{"formula": "Ga2SnTe (110) surface", "sg": "I-42d, tetragonal", "case": "13.1 Å thick", "xc": "WC", "remark": "doubtful: it includes the strain energy of another functional's geometry", "E_surf [J/m2]": 0.5}
{"formula": "W5Mo4", "sg": "C2/m", "case": "(100) surface, 14.1 Å film", "xc": "HSE06", "remark": "doubtful: it includes the strain energy of another functional's geometry", "E_surf [J/m2]": 4.4}
{"formula": "W2Co3Ni3 (10-10) surface", "sg": "R32, rhombohedral", "case": "3.9 Å thick", "xc": "WC", "remark": "doubtful: it includes the strain energy of another functional's geometry", "E_surf [J/m2]": 3.3}
{"formula": "AuNiBi2 (10-10) surface", "sg": "P-3m1, trigonal", "case": "15.0 Å thick", "xc": "r²SCAN", "E_surf [J/m2]": 0.6}
{"formula": "Ta4W5 (101) surface", "sg": "I4/mmm, tetragonal", "case": "6.1 Å thick", "xc": "PET-OMAD-S (machine-learned potential)", "E_surf [J/m2]": 3.5}
{"formula": "Pt2Pd3Cu (110) surface", "sg": "P4/mmm, tetragonal", "case": "3.9 Å thick", "xc": "EAM (force field)", "E_surf [J/m2]": 2.0}
{"formula": "Mg3SeTe2", "sg": "Cc", "case": "(010) surface, 13.3 Å film", "xc": "PET-MAD-S 1.6 (machine-learned potential)", "E_surf [J/m2]": 0.4}
{"formula": "V8Pt (101) surface", "sg": "I4/mmm, tetragonal", "case": "8.6 Å thick", "xc": "MEAM (force field)", "E_surf [J/m2]": 2.7}
{"formula": "RhPt2Zn (100) surface", "sg": "I4/mmm, tetragonal", "case": "5.8 Å thick", "xc": "optPBE-vdW", "remark": "doubtful: it includes the strain energy of another functional's geometry", "E_surf [J/m2]": 1.8}
{"formula": "TiNbRu3Al (010) surface", "sg": "Amm2, orthorhombic", "case": "4.3 Å thick", "xc": "PBEsol", "E_surf [J/m2]": 2.6}
{"formula": "scheelite LuVO4 (101) surface", "case": "9.0 Å thick", "xc": "HISS", "remark": "doubtful: it includes the strain energy of another functional's geometry", "E_surf [J/m2]": 1.0}
{"formula": "CsYbI3", "sg": "Pnma", "case": "(001) surface, 12.5 Å film", "xc": "PBEsol", "E_surf [J/m2]": 0.2}
{"formula": "Au2Sb (11-20) surface", "sg": "P63/mmc, hexagonal", "case": "10.4 Å thick", "xc": "HSE12s", "remark": "doubtful: it includes the strain energy of another functional's geometry", "E_surf [J/m2]": 0.7}
{"formula": "Pt2CuIn4 (10-11) surface", "sg": "R-3m, rhombohedral", "case": "3.7 Å thick", "xc": "LDA", "remark": "doubtful: it includes the strain energy of another functional's geometry", "E_surf [J/m2]": 0.9}
{"formula": "YScCu (110) surface", "sg": "I4mm, tetragonal", "case": "7.0 Å thick", "xc": "HSE06", "remark": "doubtful: it includes the strain energy of another functional's geometry", "E_surf [J/m2]": 1.1}
{"formula": "Sc5S6 (010) surface", "sg": "C2/m, monoclinic", "case": "10.9 Å thick", "xc": "PET-OMat-S (machine-learned potential)", "E_surf [J/m2]": 1.4}
{"formula": "ZrTa5Mo6 (001) surface", "sg": "Immm, orthorhombic", "case": "20.4 Å thick", "xc": "HSE06", "remark": "doubtful: it includes the strain energy of another functional's geometry", "E_surf [J/m2]": 2.9}
{"formula": "In3Te (11-20) surface", "sg": "R-3m, rhombohedral", "case": "6.2 Å thick", "xc": "PBEsol", "E_surf [J/m2]": 0.4}
{"formula": "Mg2TaN3 (110) surface", "sg": "C2/c, monoclinic", "case": "9.9 Å thick", "xc": "r²SCAN", "E_surf [J/m2]": 1.6}
{"formula": "Nb2Si", "sg": "I4/mcm", "case": "(101) surface, 3.9 Å film", "xc": "HSE06", "remark": "doubtful: it includes the strain energy of another functional's geometry", "E_surf [J/m2]": 2.4}
{"formula": "Y3RhGa3Sn2", "sg": "P-62m", "case": "(10-10) surface, 18.6 Å film", "xc": "HSE06", "remark": "doubtful: it includes the strain energy of another functional's geometry", "E_surf [J/m2]": 0.9}
{"formula": "Mg2Cd2S3Te", "sg": "P3m1", "case": "(11-20) surface, 6.3 Å film", "xc": "HSE06", "E_surf [J/m2]": 0.4}
{"formula": "MnCo5Zn2 (100) surface", "sg": "I4/mmm, tetragonal", "case": "10.0 Å thick", "xc": "PBEsol", "E_surf [J/m2]": 2.3}
{"formula": "Ag2TlAsS4 (010) surface", "sg": "I222, orthorhombic", "case": "10.1 Å thick", "xc": "rSCAN", "remark": "doubtful: it includes the strain energy of another functional's geometry", "E_surf [J/m2]": 0.2}
{"formula": "TiIrGe", "sg": "P-6m2", "case": "(11-20) surface, 8.5 Å film", "xc": "MACE-MPA-0 (machine-learned potential)", "E_surf [J/m2]": 1.9}
{"formula": "Hf2RuPdBi2 (010) surface", "sg": "I-42d, tetragonal", "case": "9.0 Å thick", "xc": "r²SCAN", "remark": "doubtful: it includes the strain energy of another functional's geometry", "E_surf [J/m2]": 1.4}
{"formula": "Zr2FeSi2 (100) surface", "sg": "P4/mbm, tetragonal", "case": "6.1 Å thick", "xc": "optB88-vdW", "remark": "doubtful: it includes the strain energy of another functional's geometry", "E_surf [J/m2]": 2.2}
{"formula": "LiMgCl2Br (010) surface", "sg": "P21/m, monoclinic", "case": "7.5 Å thick", "xc": "PBEsol", "E_surf [J/m2]": 0.3}
{"formula": "TaPd (110) surface", "sg": "P4/mmm, tetragonal", "case": "7.9 Å thick", "xc": "PBEsol", "E_surf [J/m2]": 2.7}
{"formula": "Ag2ZnSiO4 (100) surface", "sg": "I-4, tetragonal", "case": "7.4 Å thick", "xc": "MACE-MPA-0+D3(BJ) (machine-learned potential)", "E_surf [J/m2]": 1.0}
{"formula": "Ta2NbC3 (10-10) surface", "sg": "P-3m1, trigonal", "case": "5.4 Å thick", "xc": "PBEsol", "E_surf [J/m2]": 3.7}
{"formula": "PtNi3 (11-20) surface", "sg": "R-3m, rhombohedral", "case": "7.8 Å thick", "xc": "BEEF-vdW", "remark": "doubtful: it includes the strain energy of another functional's geometry", "E_surf [J/m2]": 1.9}